DFT results

Within r²SCAN, a rhodium substitutional on hafnium in monoclinic HfO2 (P21/c) (ground-state configuration in each charge state) (remark: the supercell may bias an open shell's anisotropy; not checked against measurements) is found to have a dE_f/dε for biaxial strain in the (001) plane, tension positive, q = 0 of 107 meV/% and a formation energy change per unit tensile strain under [100] uniaxial stress, defect charge 0 of -2 meV/%. Within r²SCAN, substitutional Cl on the Al site at the Σ5 (210)[001] symmetric tilt grain boundary in L1₂-ordered Al3Sc (Al substitutional site, 3.9 Å off the boundary plane, 1 solute/1.12 nm²) (remark: not checked against measurements) is found to have a bulk-to-segregation-site energy difference for the solute, substitutional in bulk Al3Sc as reference (negative = exothermic segregation) of -0.30 eV. A Zn atom (bonded to 4 O; 3.61 Å from the defect) at interstitial H (charge +1; as a hydroxyl; nearest metals Zn at 2.4 Å, In at 2.6 Å, In at 2.9 Å, In at 3.1 Å and Ga at 3.2 Å) in amorphous InGaZnO4 of low density (5.24 g/cm³) was studied in r²SCAN (remark: not checked against measurements; a learned potential made the glass; without the cell's charged background, about 0.2 eV higher per unit of positive charge; with the core hole its sign may differ), where its ΔEB(Zn 1s, initial state) with respect to the pristine-film Zn average equals 0.03 eV and its initial-state contribution to the Zn 1s binding energy shift, referenced to the same atom with no defect present equals 0.13 eV. Within detailed balance with unit sticking on optB88-vdW//rev-vdW-DF2, adsorbed MoOI on Mo(111) (remark: the same calculation in rev-vdW-DF2 missed its lab check on binding energies) is found to have a log10 of the rate constant for desorption in s⁻¹ at 200 °C of -56.9, a log10 of the rate constant for desorption in s⁻¹ at 300 °C of -43.8 and a log10 of the rate constant for desorption in s⁻¹ at 400 °C of -34.6. Within r²SCAN+rVV10, an isolated AlN(0001) slab of 6 cation planes built from the P6_3mc wurtzite phase (cell: 2×2, cell area: 33 Å², adsorbates per cell: 4 × (Cl⁻ on positive face + H⁺ on negative face)) (remark: not checked against measurements) is found to have a mean cation–Cl bond length for 3-coordinate Cl on the positively polarized surface of 2.48 Å, a mean net Bader charge of Cl coordinated to 3 metal atoms at the positive polar face of -0.79 e, a mean cation–N bond length for 4-coordinate N on the positively polarized surface of 1.91 Å and a mean net Bader charge of N coordinated to 4 metal atoms at the positive polar face of -2.33 e. Within RPBE//rev-vdW-DF2, an atomic F adlayer on Si-terminated C49-TiSi2(021) (a < c < b) (surface cell area 1.36 nm²) (remark: not checked against measurements; the surface itself rearranges; at best metastable in rev-vdW-DF2; may be far too high, as forms that rebuild the surface were set aside) is found to have an E_f per adsorbate at 22.1 nm⁻² (average, referenced to F2(g)) of -3.39 eV. LaPtAl (Pnma) (geometry optimized at the r²SCAN level, axis convention b < a < c) was studied in r²SCAN+SOC + Boltzmann transport with a constant relaxation time (remark: the same calculation in r2SCAN missed its lab check on Hall coefficients for a constant mean free path; the mean Hall coefficient's sign depends on the scattering that is assumed), where its ordinary Hall coefficient for B ∥ a and ωcτ ≪ 1 at 295 K (RH < 0 for electrons) equals 6.22 ×10⁻¹⁰ m³/C, its normal Hall coefficient at 295 K (low field along b, negative for n-type conduction) equals -2.61 ×10⁻¹⁰ m³/C, its RH (ordinary, B → 0, B ∥ c, T = 295 K, negative if electron-like) equals 8.75 ×10⁻¹⁰ m³/C and its directionally averaged low-field Hall coefficient R0 at T = 295 K equals 4.12 ×10⁻¹⁰ m³/C. Within HSE06 on r²SCAN geometries, C-substituted InAs (F-43m, 3.12% C occupancy on the As site, 5.6×10²⁰ cm⁻³) (regular array of uncharged dopant atoms, r2SCAN+rVV10-optimized cell of the undoped host, spin-orbit effects omitted) (remark: not checked against measurements) is found to have an energy of the VBM above the Fermi level for the undoped host at the same hole concentration, assuming rigid bands of 0.190 eV and a D(EF) for rigid bands of the pure host at matched hole density of 4.5e+21 per eV per cm³. An N atom (bonded to 4 Ga at 1.93 to 1.95 Å; 1.6 Å into the GaN from the interface at the Ga face (0001) of GaN) in a stack of Al2SiO5 film on the GaN(0001) substrate was studied in HSE06 (remark: one small model of the interface), where its ground-state IAO charge of N equals -0.87 e. Within PBE0-D3(BJ)//ωB97X-D3(BJ), the reaction SbO(OH)(g) → SbO(g) + OH(g) (remark: not checked against measurements) is found to have a BDE(0 K) of 3.59 eV. Within transition-state theory on HSE06-D3(BJ)//r²SCAN+rVV10 with a ωB97M-V cluster correction, the etch step (*O)3Si(NH2) + HF(g) → (*O)2SiF(NH2) + *OH (HF breaking the Si-O back bond) on α-cristobalite SiO2(101) at a single-silanol coverage of 4.9 groups/nm² (1.63 nm² surface cell) (remark: r2SCAN+rVV10 missed its lab check on barriers; a higher saddle may lie on the way) is found to have a decadic logarithm of the barrier-crossing frequency per vacant site in s⁻¹ from the gas at 1 Torr and 250 °C of -5.1, a decadic logarithm of the barrier-crossing frequency per vacant site in s⁻¹ from the gas at 1 Torr and 600 °C of -2.2, a log₁₀ of the surface reaction rate constant k (s⁻¹) from the adsorbed state at 25 °C of -11.9, a log₁₀ of the surface reaction rate constant k (s⁻¹) from the adsorbed state at 250 °C of -1.4 and a log₁₀ of the surface reaction rate constant k (s⁻¹) from the adsorbed state at 600 °C of 4.2. the gas-phase dissociation SbPhCl2 → SbCl2 + Ph was studied in r²SCAN-D4//ωB97X-D3(BJ) (remark: not checked against measurements), where its BDE(0 K) equals 2.68 eV.